Calculated properties

[r2SCAN] tetragonal BaCuZnSn2 [No. 119]: unscreened intraband plasma energy = 4.50 eV, lowest principal unscreened plasma frequency = 4.07 eV, lowest plasmon energy ħω_pl = 11.68 eV, solar absorptance of an opaque sample = 46 %, visible light transmission (VLT) through a 10 nm film = 21 %, width of the photon-energy range with hyperbolic dispersion = 0.00 eV
[r2SCAN+rVV10] orthorhombic Ca3Ir [No. 63]: unscreened intraband plasma energy = 3.13 eV, lowest principal unscreened plasma frequency = 2.87 eV, lowest plasmon energy ħω_pl = 9.85 eV, localised surface plasmon Q factor (−ε1/ε2) for 633 nm light = 0.08, solar absorptance of an opaque sample = 46 %, visible light transmission (VLT) through a 10 nm film = 35 %
[r2SCAN] orthorhombic ZrW5Mo6 [No. 71]: unscreened intraband plasma energy = 6.14 eV, lowest principal unscreened plasma frequency = 5.84 eV, lowest plasmon energy ħω_pl = 15.25 eV, localised surface plasmon Q factor (−ε1/ε2) for 633 nm light = 0.08, solar absorptance of an opaque sample = 35 %, visible light transmission (VLT) through a 10 nm film = 18 %
[r2SCAN] BaAgF4 [Cmcm]: unscreened intraband plasma energy = 1.99 eV, lowest principal unscreened plasma frequency = 0.07 eV, lowest plasmon energy ħω_pl = 1.90 eV, interband threshold energy Eib = 0.61 eV, width Δ(ħω) of the transparency band above the plasmon = 7.27 eV, localised surface plasmon Q factor (−ε1/ε2) for 633 nm light = 3.2
[r2SCAN] Nb2WRh9 [P4/mmm]: unscreened intraband plasma energy = 5.36 eV, lowest principal unscreened plasma frequency = 5.19 eV, lowest plasmon energy ħω_pl = 9.76 eV, solar absorptance of an opaque sample = 34 %, visible light transmission (VLT) through a 10 nm film = 7 %, width of the photon-energy range with hyperbolic dispersion = 0.00 eV
[r2SCAN] tetragonal LaZnIn5 [No. 123]: unscreened intraband plasma energy = 5.75 eV, lowest principal unscreened plasma frequency = 5.59 eV, lowest plasmon energy ħω_pl = 11.60 eV, localised surface plasmon Q factor (−ε1/ε2) for 633 nm light = 0.83, solar absorptance of an opaque sample = 24 %, visible light transmission (VLT) through a 10 nm film = 23 %
[r2SCAN] tetragonal HfPd5Sb [No. 123]: unscreened intraband plasma energy = 2.58 eV, lowest principal unscreened plasma frequency = 2.29 eV, solar absorptance of an opaque sample = 42 %, visible light transmission (VLT) through a 10 nm film = 13 %, width of the photon-energy range with hyperbolic dispersion = 0.00 eV, average interband ε₂ between 800 and 2500 nm = 35
[r2SCAN] rhombohedral LaAgAu4Ga2 [No. 166]: unscreened intraband plasma energy = 4.99 eV, lowest principal unscreened plasma frequency = 2.75 eV, lowest plasmon energy ħω_pl = 11.86 eV, localised surface plasmon Q factor (−ε1/ε2) for 633 nm light = 0.62, solar absorptance of an opaque sample = 32 %, visible light transmission (VLT) through a 10 nm film = 28 %
[r2SCAN] cubic Ru2WAl [No. 225]: unscreened intraband plasma energy = 3.99 eV, lowest plasmon energy ħω_pl = 20.43 eV, solar absorptance of an opaque sample = 49 %, visible light transmission (VLT) through a 10 nm film = 16 %, average interband ε₂ between 800 and 2500 nm = 17
[r2SCAN] orthorhombic SrPd [No. 63]: unscreened intraband plasma energy = 2.14 eV, lowest principal unscreened plasma frequency = 1.87 eV, lowest plasmon energy ħω_pl = 6.37 eV, localised surface plasmon Q factor (−ε1/ε2) for 633 nm light = 0.10, solar absorptance of an opaque sample = 49 %, visible light transmission (VLT) through a 10 nm film = 39 %
[r2SCAN+U] cubic GdNi2O4 [No. 227]: unscreened intraband plasma energy = 1.53 eV, lowest plasmon energy ħω_pl = 1.21 eV, width Δ(ħω) of the transparency band above the plasmon = 0.30 eV, solar absorptance of an opaque sample = 74 %, visible light transmission (VLT) through a 10 nm film = 72 %, average interband ε₂ between 800 and 2500 nm = 4.3
[r2SCAN] ZrRhCu [Imm2]: unscreened intraband plasma energy = 4.05 eV, lowest principal unscreened plasma frequency = 3.45 eV, lowest plasmon energy ħω_pl = 11.94 eV, solar absorptance of an opaque sample = 50 %, visible light transmission (VLT) through a 10 nm film = 27 %, width of the photon-energy range with hyperbolic dispersion = 0.00 eV
[r2SCAN] monoclinic Mg2Ir2Si [No. 15]: unscreened intraband plasma energy = 2.14 eV, lowest principal unscreened plasma frequency = 1.74 eV, lowest plasmon energy ħω_pl = 18.89 eV, solar absorptance of an opaque sample = 48 %, visible light transmission (VLT) through a 10 nm film = 31 %, width of the photon-energy range with hyperbolic dispersion = 0.00 eV
[r2SCAN] tetragonal Y2RhPt3Al4 [No. 115]: unscreened intraband plasma energy = 4.29 eV, lowest principal unscreened plasma frequency = 3.48 eV, lowest plasmon energy ħω_pl = 15.94 eV, localised surface plasmon Q factor (−ε1/ε2) for 633 nm light = 0.40, solar absorptance of an opaque sample = 38 %, visible light transmission (VLT) through a 10 nm film = 33 %
[r2SCAN] hexagonal Cr3AlC2 [No. 194]: unscreened intraband plasma energy = 3.18 eV, lowest principal unscreened plasma frequency = 2.22 eV, lowest plasmon energy ħω_pl = 12.94 eV, solar absorptance of an opaque sample = 47 %, visible light transmission (VLT) through a 10 nm film = 30 %, width of the photon-energy range with hyperbolic dispersion = 0.00 eV
[r2SCAN] tetragonal Ba2MgGa3Ge4 [No. 115]: unscreened intraband plasma energy = 4.78 eV, lowest principal unscreened plasma frequency = 1.04 eV, lowest plasmon energy ħω_pl = 12.29 eV, solar absorptance of an opaque sample = 43 %, visible light transmission (VLT) through a 10 nm film = 19 %, width of the photon-energy range with hyperbolic dispersion = 0.59 eV
[r2SCAN] orthorhombic FeCoB [No. 69]: unscreened intraband plasma energy = 4.56 eV, lowest plasmon energy ħω_pl = 23.77 eV, localised surface plasmon Q factor (−ε1/ε2) for 633 nm light = 0.11, solar absorptance of an opaque sample = 40 %, visible light transmission (VLT) through a 10 nm film = 23 %, width of the photon-energy range with hyperbolic dispersion = 0.00 eV
[r2SCAN] orthorhombic MoRh6Zn5 [No. 65]: unscreened intraband plasma energy = 3.29 eV, lowest principal unscreened plasma frequency = 2.84 eV, lowest plasmon energy ħω_pl = 14.09 eV, solar absorptance of an opaque sample = 40 %, visible light transmission (VLT) through a 10 nm film = 14 %, width of the photon-energy range with hyperbolic dispersion = 0.00 eV
[r2SCAN] orthorhombic MgCu2Ag [No. 59]: unscreened intraband plasma energy = 7.83 eV, lowest principal unscreened plasma frequency = 7.38 eV, lowest plasmon energy ħω_pl = 8.82 eV, localised surface plasmon Q factor (−ε1/ε2) for 633 nm light = 3.5, solar absorptance of an opaque sample = 17 %, visible light transmission (VLT) through a 10 nm film = 43 %
[r2SCAN] CaPt2Zn2 [I4/mmm]: unscreened intraband plasma energy = 4.70 eV, lowest principal unscreened plasma frequency = 2.61 eV, lowest plasmon energy ħω_pl = 11.00 eV, localised surface plasmon Q factor (−ε1/ε2) for 633 nm light = 0.58, solar absorptance of an opaque sample = 34 %, visible light transmission (VLT) through a 10 nm film = 28 %
[r2SCAN] Pd4Sn3 [I4/mmm]: unscreened intraband plasma energy = 5.74 eV, lowest principal unscreened plasma frequency = 3.54 eV, lowest plasmon energy ħω_pl = 10.70 eV, localised surface plasmon Q factor (−ε1/ε2) for 633 nm light = 0.81, solar absorptance of an opaque sample = 32 %, visible light transmission (VLT) through a 10 nm film = 31 %
[r2SCAN] monoclinic Ba4ONF2 [No. 10]: unscreened intraband plasma energy = 3.38 eV, lowest plasmon energy ħω_pl = 1.57 eV, width Δ(ħω) of the transparency band above the plasmon = 0.80 eV, solar absorptance of an opaque sample = 66 %, visible light transmission (VLT) through a 10 nm film = 90 %, width of the photon-energy range with hyperbolic dispersion = 0.00 eV
[r2SCAN] Mg5CuZn4 [P4/mmm]: unscreened intraband plasma energy = 8.05 eV, lowest principal unscreened plasma frequency = 7.82 eV, lowest plasmon energy ħω_pl = 12.06 eV, localised surface plasmon Q factor (−ε1/ε2) for 633 nm light = 3.1, solar absorptance of an opaque sample = 14 %, visible light transmission (VLT) through a 10 nm film = 24 %
[r2SCAN] orthorhombic ZrTi2Ru [No. 71]: unscreened intraband plasma energy = 3.88 eV, lowest principal unscreened plasma frequency = 3.62 eV, lowest plasmon energy ħω_pl = 9.67 eV, solar absorptance of an opaque sample = 41 %, visible light transmission (VLT) through a 10 nm film = 16 %, width of the photon-energy range with hyperbolic dispersion = 0.00 eV
[r2SCAN] monoclinic Tm4Ni2InGe4 [No. 12]: unscreened intraband plasma energy = 2.55 eV, lowest principal unscreened plasma frequency = 2.11 eV, lowest plasmon energy ħω_pl = 15.54 eV, solar absorptance of an opaque sample = 49 %, visible light transmission (VLT) through a 10 nm film = 23 %, width of the photon-energy range with hyperbolic dispersion = 0.00 eV
[r2SCAN] monoclinic NiAu5In4 [No. 12]: unscreened intraband plasma energy = 5.57 eV, lowest principal unscreened plasma frequency = 4.95 eV, lowest plasmon energy ħω_pl = 9.49 eV, localised surface plasmon Q factor (−ε1/ε2) for 633 nm light = 0.74, solar absorptance of an opaque sample = 27 %, visible light transmission (VLT) through a 10 nm film = 26 %
[r2SCAN] monoclinic CaAuInAl [No. 12]: unscreened intraband plasma energy = 4.51 eV, lowest principal unscreened plasma frequency = 4.02 eV, lowest plasmon energy ħω_pl = 12.13 eV, solar absorptance of an opaque sample = 41 %, visible light transmission (VLT) through a 10 nm film = 20 %, width of the photon-energy range with hyperbolic dispersion = 0.00 eV
[r2SCAN] tetragonal SrLa2In3 [No. 123]: unscreened intraband plasma energy = 3.42 eV, lowest principal unscreened plasma frequency = 2.92 eV, lowest plasmon energy ħω_pl = 10.21 eV, localised surface plasmon Q factor (−ε1/ε2) for 633 nm light = 0.33, solar absorptance of an opaque sample = 39 %, visible light transmission (VLT) through a 10 nm film = 24 %
[r2SCAN] monoclinic SrNi2Sn2 [No. 12]: unscreened intraband plasma energy = 4.32 eV, lowest principal unscreened plasma frequency = 4.09 eV, lowest plasmon energy ħω_pl = 12.60 eV, localised surface plasmon Q factor (−ε1/ε2) for 633 nm light = 0.43, solar absorptance of an opaque sample = 44 %, visible light transmission (VLT) through a 10 nm film = 42 %
[r2SCAN] monoclinic MgZr3N [No. 12]: unscreened intraband plasma energy = 2.11 eV, lowest principal unscreened plasma frequency = 1.78 eV, lowest plasmon energy ħω_pl = 14.19 eV, solar absorptance of an opaque sample = 45 %, visible light transmission (VLT) through a 10 nm film = 24 %, width of the photon-energy range with hyperbolic dispersion = 0.00 eV
[r2SCAN] hexagonal Ta4GaSiC2 [No. 187]: unscreened intraband plasma energy = 4.26 eV, lowest principal unscreened plasma frequency = 2.81 eV, lowest plasmon energy ħω_pl = 21.56 eV, localised surface plasmon Q factor (−ε1/ε2) for 633 nm light = 0.02, solar absorptance of an opaque sample = 44 %, visible light transmission (VLT) through a 10 nm film = 25 %
[r2SCAN] monoclinic ordered LaGa1.5Al1.5 [No. 6]: unscreened intraband plasma energy = 3.63 eV, lowest principal unscreened plasma frequency = 2.73 eV, lowest plasmon energy ħω_pl = 13.28 eV, localised surface plasmon Q factor (−ε1/ε2) for 633 nm light = 0.31, solar absorptance of an opaque sample = 37 %, visible light transmission (VLT) through a 10 nm film = 18 %